| formula | functional | remark | result |
|---|---|---|---|
| monoclinic HfO₂ (111) with a LaSeF (101̄0) overlayer | r²SCAN+rVV10 | - | work of separation W_sep 0.875 J/m²; shortest nearest-neighbor distance across the interface 2.02 Å; interface dipole potential step ΔV -0.256 eV |
| β-Al₀.₅In₀.₂₅Ga₁.₂₅O₃/β-Ga₂O₃ heterojunction grown on β-Ga₂O₃(010) | a dielectric-dependent hybrid + spin-orbit coupling | - | conduction band offset of the second layer with respect to the first layer -0.230 eV; calculated bandgap of the first layer 5.17 eV; calculated bandgap of the second layer 5.04 eV |
| GaAs (110) with a SrNb₂O₆ (010) overlayer | r²SCAN+rVV10 | - | work of separation W_sep 0.549 J/m²; shortest nearest-neighbor distance across the interface 2.00 Å; interface dipole potential step ΔV -1.04 eV |
| Ca₂Ge (001) with a V₆Si₅ (010) overlayer | r²SCAN+rVV10 | this method failed a lab check: work of separation | work of separation W_sep 2.13 J/m² |